HfSi2 in P6222, (11-20) surface, 10.6 Å film / r2SCAN / mean density of states in a window of roughly ±0.2 eV centred on E_F 0.470 states/eV per atom
MgCd2S3 (100) in Cmc21, No. 36, t_film = 6.1 Å / HSEsol+SOC (remark: doubtful: it includes the strain energy of another functional's geometry) / surface energy per unit area 0.48 J/m2
Mg6Ag2Ga in P-3m1, No. 164 / rVV10 (remark: doubtful) / mean density of states in a window of roughly ±0.4 eV centred on E_F 0.295 states/eV per atom
InSnTe, Ga at the Sn position (Ga_Sn) in a sheet, 1-in-8 replacement / PBEsol / substitution energy 0.15 eV
MnO2 in Pnnm, neutral O interstitial, 24-atom cell, O-rich / BEEF-vdW (remark: doubtful: it includes the strain energy of another functional's geometry) / defect formation energy 3.89 eV
La2FePdO6 in R-3, No. 148 / PBEsol (remark: not the ground state) / mean density of states in a window of roughly ±0.4 eV centred on E_F 0.381 states/eV per atom / electron spin polarization in an energy window around E_F -45.36 % / maximum local spin moment 2.737 μ_B
Ga4AlP4Sb (010) in Cm, No. 8, t_film = 7.9 Å / PBEsol / surface energy per unit area 0.76 J/m2
CuGaOS in P21/c, No. 14 / SevenNet-0 (machine-learned potential) (remark: doubtful: it relaxed to a cell whose proportions differ from the given one's by over 8%) / lowest zone-center optical phonon frequency (negative if imaginary) 32.36 1/cm
BaInP, (100) film, ≈8-Å-thick layer with the outermost Ba substituted by Ca, indices in the ordered crystal's lattice basis / WC / electron work function 3.67 eV
Fe5CoNi4 in P4/mmm, No. 123, Li at the Ni position (Li_Ni) (site 2 of 2), Li doping level: 25% / PBEsol+DMFT / largest screened d-shell local moment in the paramagnetic phase 2.121 μ_B / largest instantaneous d-electron local moment 2.511 μ_B
In3GaAl2Sb6 in P2, Tl substituting for In (site 1 of 2), 1 in 6 / MS-PBEl (remark: doubtful: it includes the strain energy of another functional's geometry) / substitution energy 0.48 eV
MgAuZn2 (100) in I4/mmm, No. 139, t_film = 6.0 Å / PBEsol / electron work function 4.21 eV
IrPt3Sb8 (0001) in R-3, No. 148, t_film = 7.5 Å / r2SCAN+rVV10+SOC / electron work function 4.63 eV
AgCd2GaS4 in Pmn21, No. 31, C at the S position (C_S) (site 1 of 3), 1-in-16 replacement / evGW0@r2SCAN / calculated energy gap between occupied and unoccupied states 1.014 eV
Rb2CuF5 in P4/mmm, No. 123, Cl at the F position (Cl_F) (5-fold site), 1-in-20 replacement / r2SCAN / total magnetization of the cell 4 μ_B / maximum local spin moment 1.187 μ_B
Zr3PtN (110) in Cmcm, No. 63, t_film = 12.8 Å / HISS / electron work function 3.21 eV
MgNi2P2 in I4/mmm, No. 139 / r2SCAN / volume 13.1 Å³ per atom
Sc2AsS (11-20) in R-3m, No. 166, t_film = 13.1 Å / optB86b-vdW / electron work function 3.67 eV
w-BN in P63mc, No. 186, Ga at the B position (Ga_B), 1-in-36 replacement / PBEsol / substitution energy 4.62 eV
CdI2-type TiTe2, Ta at the Ti position (Ta_Ti), 1-in-9 replacement / rVV10 / substitution energy 1.23 eV
Cd4SeTe3 in Amm2, No. 38 / PBEsol / polycrystalline shear modulus in the Voigt-Reuss-Hill approximation 14.36 GPa / Young's modulus (Voigt–Reuss–Hill average) 38.83 GPa / Hill-averaged Poisson ratio 0.352 / aggregate compressional wave velocity V_P 3.295 km/s / isotropic aggregate V_S 1.575 km/s / θ_D from elastic constants 164.9 K
Sr2AlBiO6 in P21/c, No. 14, neutral vacancy on the O sublattice (V_O) (site 2 of 3), 40 atoms per supercell / PBEsol+D3 (remark: doubtful) / calculated largest gap near E_F 1.439 eV
LiScIrSb (110) in F-43m, No. 216, t_film = 9.0 Å / HISS / calculated band gap E_g 0.00 eV
AgRhF4 in C2/c / HSE06 / calculated largest gap near E_F 3.206 eV / calculated energy gap between occupied and unoccupied states 3.206 eV